According to PBE, dolomite-type SrB2SnO6 (space group R-3) has a calculated direct gap E_g,dir of 4.414 eV. According to HSE06@PBE, LiZnP (lithium zinc phosphide) (space group F4̄3m) has a calculated direct gap E_g,dir of 2.632 eV. At the HSEsol level, NbCoSn (space group F-43m) shows a calculated direct gap E_g,dir of 1.701 eV. According to PBEsol, zinc blende gallium(III) antimonide (P = 4 GPa) has a calculated direct gap E_g,dir of 0.493 eV. Measurements on GaSb (cubic, F-43m) at ambient pressure find a band gap of 0.7 eV (300 K). According to r2SCAN+D3(BJ), Zn2SSe (space group P-4m2) (+1.5% biaxial strain in the (001) plane) has a calculated direct gap E_g,dir of 2.194 eV. At the HSE06@PBE level, magnesium aluminum oxide spinel (P = 1.5 GPa) shows a calculated direct gap E_g,dir of 7.158 eV. According to HSE06@PBE, rutile GeO2 (space group P42/mnm) (at 3 GPa) has a calculated direct gap E_g,dir of 3.575 eV. Experiment gives GeO2 (rutile, P42/mnm) at ambient pressure a band gap of 4.68 eV. According to PBE0@PBE, antifluorite K2Se (space group Fm-3m) has a calculated direct gap E_g,dir of 3.909 eV.